First-principles data

BaZrN$_2$(100) surface in #129, 8.3 Å slab | HSE06 | average nearest-neighbor distance ⟨d$_{NN}$⟩: 2.168 Å | film thickness t from the outermost nuclear positions: 6.193 Å | shortest interatomic distance: 1.950 Å